Simulation summary

MgNbCo2 (Fm-3m); mBEEF; net moment 0.3 μB per atom
orthorhombic V2Ni3Pd3 (Pmmn), (2,2) superlattice; PET-OMat-S (machine-learned potential); volume 13 Å³ per atom
monoclinic In2SeSH2 (Pm), (2,2) superlattice; DFT-LDA (remark: doubtful: it relaxed to a cell whose proportions differ from the given one's by over 8%); volume 21 Å³ per atom
tetragonal CuScS2 (I-42d); DFT (PBEsol); median energy of the optical transitions 3.511 eV
monoclinic CaBiSbO4 (Cm), (1,1) superlattice; DFT (PBEsol); median energy of the optical transitions 6.029 eV
1T-hafnium disulfide (P-3m1); M06-SX; calculated band gap 2.1 eV [observed: band gap = 1.9 eV]
orthorhombic Ta5Ru (Cmmm); r2SCAN+SOC (remark: doubtful: it includes the strain energy of another functional's geometry); energy of formation -0.2 eV per atom
AlB2-type chromium diboride; HISS; net moment 0.8 μB per atom
rhombohedral InBiTeSe (R3m), (1,1) superlattice; HSE06 hybrid DFT; calculated band gap 0.3 eV
NbIrCo2 (Ama2); r2SCAN meta-GGA; density 12.65 g/cm³; mean distance to the nearest neighbour 2.550 Å; lattice constant a 4.312 Å; lattice constant b 9.279 Å; lattice constant c 5.288 Å; mean distance from Nb to its 12 nearest neighbours 2.672 Å
trigonal ZrNiCuAl (P-3m1); r2SCAN+rVV10; volume 15 Å³ per atom
orthorhombic VMoNi4 (Pmmn), (2,2) superlattice; DFT (PBEsol); bulk modulus 249 GPa